DFT results

| Compound | Symmetry | System | Method | Result |
|---|---|---|---|---|
| ZrAgGa | P-6m2 | - | r2SCAN-L | electronic density of states near the Fermi level (within about 0.2 eV) 0.656 states/eV per atom; average Fermi velocity 3.781 10⁵ m/s |
| NiAg4Sn | C2/m | - | PBEsol | electronic density of states near the Fermi level (within about 0.2 eV) 0.397 states/eV per atom; G_Hill 22.90 GPa; Hill-averaged Young's modulus 64.47 GPa; isotropic Poisson ratio (VRH) 0.408; v_L (polycrystal) 3.791 km s⁻¹; transverse acoustic velocity v_T in polycrystalline form 1.496 km s⁻¹ |
| FrPtF6 | R-3m | biaxially strained by +2% in the (0001) plane, cell otherwise fixed | vdW-DF-cx | electronic density of states near the Fermi level (within about 0.2 eV) 1.732 states/eV per atom |
| WRuSiGe3 | Amm2 | - | r²SCAN | electronic density of states near the Fermi level (within about 0.2 eV) 0.584 states/eV per atom; Drude ħω_p (rms average over x, y and z) 4.143 eV; ρ_0λ averaged over transport directions 11.76 10⁻¹⁶ Ω m² |
| Pd5ZnSe | P4/mmm | - | HSE06 | electronic density of states near the Fermi level (within about 0.2 eV) 0.192 states/eV per atom |
| ordered Hf0.25Ti0.75C | Cmmm | in the NbTi3C4 lattice | HSE06 | electronic density of states near the Fermi level (within about 0.2 eV) 0.096 states/eV per atom |
| ordered Cd0.8Zn0.2Se | R-3m | in the Mg4ZnSe5 lattice | LDA | electronic density of states near the Fermi level (within about 0.2 eV) 0.301 states/eV per atom |
| Mo2CuRh | P4/mmm | in the Mo2IrRh lattice | HSE06 | electronic density of states near the Fermi level (within about 0.2 eV) 0.666 states/eV per atom; average Fermi velocity 4.874 10⁵ m/s |